Computed values

crystal; system; method; remark; initial-state ΔBE(In 1s) vs. the In mean in the defect-free film [eV]; initial-state In 1s core-level binding energy shift relative to the same atom in the defect-free structure [eV]
amorphous InGaZnO4; "In atom (with a share of the trapped electrons; neighbours O at 2.12, 2.23, 2.25, 2.29 and 2.40 Å; nearest metal Ga at 2.90 Å; 2.04 Å from the defect) at an O vacancy (charge 0; the missing O was bonded to 2 In, 1 Ga and 1 Zn; nearest metals Ga at 1.4 Å, In at 2.0 Å, Zn at 2.5 Å, In at 2.7 Å and Zn at 3.2 Å)"; r²SCAN; "not checked against measurements; a learned potential made the glass; with the core hole its sign may differ"; 0.06; 0.21
amorphous In-Ga-Zn-O (In:Ga:Zn = 4:1:1); "In atom (bonded to 6 O; 2.74 Å from the defect) at an O vacancy holding two H (charge +2; as one H on metal and a hydroxyl; the missing O was bonded to 3 In and 1 Zn; nearest metals Zn at 1.9 Å, In at 2.1 Å, In at 2.2 Å, In at 2.4 Å and In at 3.6 Å)"; r²SCAN; "not checked against measurements; a learned potential made the glass; without the cell's charged background, about 0.2 eV higher per unit of positive charge; with the core hole its sign may differ"; -0.28; 0.10
amorphous In-Ga-Zn-O (In:Ga:Zn = 1:3:2); "In atom (bonded to 5 O; to 6 O without the defect; 2.42 Å from the defect) at an O vacancy (charge 0; the missing O was bonded to 1 In, 1 Ga and 1 Zn; nearest metals Ga at 1.4 Å, Zn at 1.6 Å, In at 2.4 Å, Ga at 3.1 Å and In at 3.4 Å)"; r²SCAN; "not checked against measurements; a learned potential made the glass; with the core hole its sign may differ"; 0.24; 0.40
amorphous In-Ga-Zn oxide (In:Ga:Zn = 2:1:2); "In atom (bonded to 6 O; 3.74 Å from the defect) at an O vacancy (charge 0; the missing O was bonded to 2 In and 2 Zn; nearest metals In at 2.0 Å, In at 2.2 Å, Zn at 2.6 Å, Zn at 3.1 Å and In at 3.7 Å)"; r²SCAN; "not checked against measurements; a learned potential made the glass; it may ionize in a larger cell; with the core hole its sign may differ"; 0.16; 0.17
amorphous In-Ga-Zn oxide (In:Ga:Zn = 2:1:1); "In atom (bonded to 6 O; 3.86 Å from the defect) at an O vacancy (charge 0; the missing O was bonded to 3 In and 1 Ga; nearest metals In at 1.8 Å, Ga at 1.9 Å, In at 2.6 Å, In at 3.4 Å and In at 3.6 Å)"; r²SCAN; "not checked against measurements; a learned potential made the glass; with the core hole its sign may differ"; 0.13; 0.03
amorphous In-Ga-Zn-O (In:Ga:Zn = 5:1:6); "In atom (neighbours O at 2.14, 2.18, 2.20, 2.22 and 2.47 Å; H at 1.86 Å; nearest metal Zn at 2.96 Å; 1.86 Å from the defect) at interstitial H (charge -1; as H on metal; nearest metals In at 1.9 Å, Zn at 1.9 Å, Zn at 2.4 Å, In at 2.5 Å and Ga at 3.2 Å)"; r²SCAN; "not checked against measurements; a learned potential made the glass; usually not the lowest form at this charge; without the cell's charged background, about 0.2 eV higher per unit of positive charge; with the core hole its sign may differ"; 0.11; -0.11
amorphous indium-zinc oxide (1:2 In:Zn); "In atom (bonded to 6 O; 3.63 Å from the defect) at interstitial H (charge -1; as a hydroxyl; nearest metals Zn at 2.4 Å, Zn at 2.5 Å, In at 2.6 Å, In at 2.6 Å and In at 2.8 Å)"; r²SCAN; "not checked against measurements; a learned potential made the glass; it may ionize in a larger cell; metals trap two of the electrons, and in HSE06 such forms are almost never as stable as charge +1; includes a lasting rearrangement of the glass; without the cell's charged background, about 0.2 eV higher per unit of positive charge; with the core hole its sign may differ"; 0.18; 0.14
amorphous indium-gallium oxide (3:1 In:Ga); "In atom (bonded to 4 O; to 5 O without the defect; 2.61 Å from the defect) at an O vacancy (charge 0; the missing O was bonded to 2 In and 1 Ga; nearest metals Ga at 1.6 Å, In at 2.2 Å, In at 2.6 Å, Ga at 3.0 Å and In at 3.6 Å)"; r²SCAN; "not checked against measurements; a learned potential made the glass; with the core hole its sign may differ"; 0.23; -0.15
amorphous In-Ga-Zn-O (In:Ga:Zn = 10:1:1); "In atom (bonded to 5 O and 1 H; to 5 O without the defect; 2.24 Å from the defect) at interstitial H (charge -1; as H on metal; nearest metals In at 1.9 Å, In at 2.2 Å, In at 2.5 Å, In at 3.4 Å and In at 3.6 Å)"; r²SCAN; "not checked against measurements; a learned potential made the glass; usually not the lowest form at this charge; includes a lasting rearrangement of the glass; without the cell's charged background, about 0.2 eV higher per unit of positive charge; with the core hole its sign may differ"; 0.07; -0.14
amorphous In-Ga-Zn oxide (In:Ga:Zn = 3:1:1); "In atom (bonded to 6 O; 3.78 Å from the defect) at interstitial H (charge -1; as H on metal; nearest metals In at 1.8 Å, Ga at 1.8 Å, In at 3.1 Å, Ga at 3.1 Å and In at 3.4 Å)"; r²SCAN; "not checked against measurements; a learned potential made the glass; usually not the lowest form at this charge; without the cell's charged background, about 0.2 eV higher per unit of positive charge; with the core hole its sign may differ"; -0.05; -0.24
amorphous indium-zinc oxide (2:1 In:Zn); "In atom (bonded to 5 O; 3.70 Å from the defect) at interstitial H (charge -1; as a hydroxyl; nearest metals Zn at 2.6 Å, In at 2.7 Å, In at 2.8 Å, Zn at 2.9 Å and In at 3.1 Å)"; r²SCAN; "not checked against measurements; a learned potential made the glass; it may ionize in a larger cell; metals trap two of the electrons, and in HSE06 such forms are almost never as stable as charge +1; without the cell's charged background, about 0.2 eV higher per unit of positive charge; with the core hole its sign may differ"; -0.08; 0.04
amorphous In-Ga-Zn-O (In:Ga:Zn = 5:1:3); "In atom (bonded to 5 O; to 6 O without the defect; 2.31 Å from the defect) at an O vacancy (charge +2; the missing O was bonded to 3 In and 1 Ga; nearest metals In at 2.3 Å, In at 2.3 Å, Ga at 2.5 Å, In at 2.6 Å and In at 3.4 Å)"; r²SCAN; "not checked against measurements; a learned potential made the glass; without the cell's charged background, about 0.2 eV higher per unit of positive charge; with the core hole its sign may differ"; 0.49; 0.26
amorphous In-Zn oxide (In:Zn = 1:1); "In atom (bonded to 5 O; to 6 O without the defect; 2.35 Å from the defect) at an O vacancy (charge +2; the missing O was bonded to 4 In; nearest metals In at 2.3 Å, In at 2.3 Å, In at 2.3 Å, In at 2.5 Å and In at 3.3 Å)"; r²SCAN; "not checked against measurements; a learned potential made the glass; the structure isn't a minimum in HSE06; includes a lasting rearrangement of the glass; without the cell's charged background, about 0.2 eV higher per unit of positive charge; with the core hole its sign may differ"; 0.23; 0.21
amorphous indium-gallium oxide (1:5 In:Ga); "In atom (bonded to 6 O; 3.86 Å from the defect) at an O vacancy holding one H (charge -1; as H on metal; the missing O was bonded to 3 Ga; nearest metals Ga at 1.9 Å, Ga at 2.0 Å, Ga at 2.6 Å, Ga at 3.2 Å and Ga at 3.4 Å)"; r²SCAN; "not checked against measurements; a learned potential made the glass; metals trap two of the electrons, and in HSE06 such forms are almost never as stable as charge +1; without the cell's charged background, about 0.2 eV higher per unit of positive charge; with the core hole its sign may differ"; -0.62; -0.04
amorphous indium-zinc oxide (1:3 In:Zn); "In atom (bonded to 6 O; 3.37 Å from the defect) at interstitial H (charge -1; as H on metal; nearest metals Zn at 1.6 Å, Zn at 1.9 Å, In at 2.9 Å, Zn at 3.0 Å and Zn at 3.0 Å)"; r²SCAN; "not checked against measurements; a learned potential made the glass; usually not the lowest form at this charge; without the cell's charged background, about 0.2 eV higher per unit of positive charge; with the core hole its sign may differ"; -0.06; 0.09
amorphous indium-gallium oxide (1:1 In:Ga); "In atom (neighbours O at 2.06, 2.07, 2.10, 2.10 and 2.42 Å; nearest metal Ga at 3.02 Å; 3.28 Å from the defect) at interstitial H (charge +1; as a hydroxyl; nearest metals In at 2.7 Å, In at 2.7 Å, In at 2.7 Å, Ga at 3.0 Å and In at 3.3 Å)"; r²SCAN; "not checked against measurements; a learned potential made the glass; without the cell's charged background, about 0.2 eV higher per unit of positive charge; with the core hole its sign may differ"; 0.23; 0.36
amorphous indium-zinc oxide (5:1 In:Zn); "In atom (bonded to 5 O; 3.26 Å from the defect) at interstitial H (charge +1; as a hydroxyl; nearest metals Zn at 2.6 Å, In at 2.7 Å, Zn at 2.8 Å, In at 2.9 Å and In at 3.2 Å)"; r²SCAN; "not checked against measurements; a learned potential made the glass; without the cell's charged background, about 0.2 eV higher per unit of positive charge; with the core hole its sign may differ"; 0.21; 0.04
amorphous In-Ga-Zn-O (In:Ga:Zn = 4:2:3); "In atom (neighbours O at 2.05, 2.07, 2.14, 2.17 and 2.32 Å; nearest metal Ga at 3.02 Å; 2.72 Å from the defect) at interstitial H (charge +1; as a hydroxyl; nearest metals Zn at 2.3 Å, Zn at 2.4 Å, In at 2.7 Å, In at 2.8 Å and Ga at 2.9 Å)"; r²SCAN; "not checked against measurements; a learned potential made the glass; the structure isn't a minimum in HSE06; includes a lasting rearrangement of the glass; without the cell's charged background, about 0.2 eV higher per unit of positive charge; with the core hole its sign may differ"; 0.34; 0.33
amorphous In-Ga-Zn-O (In:Ga:Zn = 2:2:1); "In atom (bonded to 6 O; to 5 O without the defect; 2.57 Å from the defect) at interstitial H (charge -1; as a hydroxyl; nearest metals Ga at 2.4 Å, In at 2.6 Å, In at 2.7 Å, In at 3.2 Å and In at 3.2 Å)"; r²SCAN; "not checked against measurements; a learned potential made the glass; metals trap two of the electrons, and in HSE06 such forms are almost never as stable as charge +1; includes a lasting rearrangement of the glass; without the cell's charged background, about 0.2 eV higher per unit of positive charge; with the core hole its sign may differ"; 0.52; 0.19
amorphous In-Ga-Zn oxide (In:Ga:Zn = 3:2:1); "In atom (bonded to 5 O; to 6 O without the defect; 2.59 Å from the defect) at an O vacancy (charge +2; the missing O was bonded to 4 In; nearest metals In at 2.4 Å, In at 2.6 Å, In at 2.6 Å, In at 2.7 Å and Ga at 3.8 Å)"; r²SCAN; "not checked against measurements; a learned potential made the glass; without the cell's charged background, about 0.2 eV higher per unit of positive charge; with the core hole its sign may differ"; 0.08; 0.20
amorphous In-Ga-Zn oxide (In:Ga:Zn = 3:1:2); "In atom (neighbours O at 2.10, 2.20, 2.23, 2.24 and 2.25 Å; H at 1.96 Å; nearest metal Zn at 3.08 Å; 1.96 Å from the defect) at an O vacancy holding one H (charge -1; as H on metal; the missing O was bonded to 3 In; nearest metals In at 1.5 Å, In at 2.2 Å, Ga at 2.5 Å, In at 2.7 Å and In at 3.5 Å)"; r²SCAN; "not checked against measurements; a learned potential made the glass; it may ionize in a larger cell; metals trap two of the electrons, and in HSE06 such forms are almost never as stable as charge +1; includes a lasting rearrangement of the glass; without the cell's charged background, about 0.2 eV higher per unit of positive charge; with the core hole its sign may differ"; 0.10; 0.37
amorphous In-Ga-Zn oxide (In:Ga:Zn = 1:3:6); "In atom (bonded to 5 O; 2.89 Å from the defect) at interstitial H (charge +1; as a hydroxyl; nearest metals Ga at 2.4 Å, Zn at 2.4 Å, Ga at 2.6 Å, In at 2.9 Å and Ga at 3.1 Å)"; r²SCAN; "not checked against measurements; a learned potential made the glass; without the cell's charged background, about 0.2 eV higher per unit of positive charge; with the core hole its sign may differ"; 0.32; 0.10